First-principles data

At the r²SCAN level, BaMoO3 (P63/mmc) shows a volume of 13.6 Å3/atom. At the r2SCAN+U level, Mg3MnFe4Mo4O16 (P2, No. 3) shows a volume of 11.3 Å3/atom. At the r²SCAN level, Tb6CrBiTe (P-6, No. 174) shows a volume of 28.8 Å3/atom. According to r²SCAN, Sr3Nb2CS4 (P2/c, No. 13) has a volume of 22.8 Å3/atom. According to r²SCAN, Ge2WO5 (P-1, No. 2) has a volume of 11.8 Å3/atom. At the r2SCAN+rVV10 level, ZrSe2 (R-3m, No. 166) shows a volume of 26.4 Å3/atom. According to r²SCAN, Li3Te2 (C2/m, No. 12) has a volume of 25.6 Å3/atom. At the r²SCAN level, CaTa2Ni4 (C2/m, No. 12) shows a volume of 16.9 Å3/atom. According to r2SCAN+rVV10, Ba3Mo2O9 (R-3c, No. 167) has a volume of 14.4 Å3/atom. According to r²SCAN, CaTi5Ag (Cmc2_1, No. 36) has a volume of 19.9 Å3/atom. According to r²SCAN, FeCoPt2 (P4/mmm, No. 123) has a volume of 13.6 Å3/atom. At the r²SCAN level, Zn2BeO3 (P4_2/mnm, No. 136) shows a volume of 10.3 Å3/atom. According to r2SCAN+rVV10, Cu2CoSe3 (P6_3/mmc, No. 194) has a volume of 17.8 Å3/atom. At the r²SCAN level, Ca2Y2O5 (P2_1/m, No. 11) shows a volume of 14.0 Å3/atom. At the r2SCAN+rVV10 level, YCuAlP (P4/nmm, No. 129) shows a volume of 18.0 Å3/atom. According to r2SCAN+rVV10, FeIn2SiSe6 (C2/c) has a volume of 27.1 Å3/atom.